Simulation summary

ordered CdSe0.25Te0.75 (P3m1) by DFT (LDA) => computed electronic band gap 0.16 eV
C9H7N5 (P-1), at 3 GPa by DD-r2SCANH => computed electronic band gap 5.89 eV